Computed values

Within r2SCAN+rVV10, the etch step (*Si)2(*SiH)Si(OH) + HBr(g) → (*Si)2SiBr(OH) + *SiH2 (HBr breaking the Si-Si dimer bond) on Si(100)-(2×1), with one OH and one H on each dimer, and every OH on the same side of the row (1.18 nm² cell) is found to have a silicon-bromine distance in the transition-state geometry, for the bond that forms of 3.33 angstrom, a silicon-hydrogen distance in the transition-state geometry, for the bond that forms of 1.75 angstrom, an interatomic Br-H distance in the activated complex (bond cleaved by the reaction) of 1.96 angstrom, a Si···Si separation in the transition state, a bond that is broken of 2.84 angstrom and a ν_imag of the transition state (lower bound) of 528 1/cm. Within r2SCAN+rVV10, the etch step (*O)3SiF + HBr(g) → (*O)2SiBrF + *OH (HBr breaking the Si-O back bond) on amorphous SiO2 with 4.1 OH per nm² (at the Si that starts bonded to F at 1.56, O at 1.61, O at 1.62 and O at 1.63 Å, whose 1.63 Å bond breaks, 1.45 nm² cell) (remark: one patch of a glass that a learned potential made; one site of one small amorphous model; the surface is metastable, as it has a lower form) is found to have a Si-Br distance at the transition state (a bond that the reaction forms) of 2.36 Å, a O-H distance at the transition state (a bond that the reaction forms) of 0.97 Å, a bromine–hydrogen separation in the transition state for the bond that breaks of 2.37 angstrom and a silicon–oxygen separation in the transition state for the bond that breaks of 2.09 angstrom.